Computed values

r2SCAN molecular dynamics run on F-modified Si(100) (1.7 F atoms/nm² added to the clean p(2×2) buckled-dimer surface), recoil ejection of F from the surface, 6.785 eV primary knock-on atom F in the topmost position, 1 F–Si bond to the slab, directed along the normal toward vacuum, 1.18 nm² cell, 0 K, one simulation finished: highest force resisting the escape of F from the surface = 3.93 eV/Å, height gained by the fluorine atom at the force maximum = 0.45 Å, polar emission angle as the F comes clear of the surface = 16 degrees, lateral kinetic energy of the F atom as it clears the surface = 0.07 eV, instantaneous kinetic energy of the substrate atoms as the F breaks clear = 0.31 eV, greatest atomic displacement in the substrate at the instant the recoiling F escapes = 0.47 Å